In on Si's site next to Zn on Si's site in diamond cubic Si (Fd-3m) (charge 0, spin 1/2, about Cs symmetry, nucleus: Si with 1 Zn at 2.32 Å and 3 Si at 2.33 to 2.36 Å, 4.07 Å from the atom with the most spin) was studied in PBEsol on HSE06 geometries (remark: the cell is far too small for this state; rough, as it's sensitive to the k-mesh; the isotropic part lacks core polarization), where its A<sub>iso</sub>(²⁹Si) equals 5.23 MHz and its anisotropic ²⁹Si hyperfine constant b (A∥ = a + 2b) equals -1.08 MHz.